Calculated properties

Rb2Sc2F4BrCl3 (space group I4mm) by r²SCAN -> highest Γ-point phonon frequency of the simulation cell 572.9 cm⁻¹, RbScF2Cl2–RbScF2Br2 mixing energy (P4/mmm endmembers as reference) 2.032 meV atom⁻¹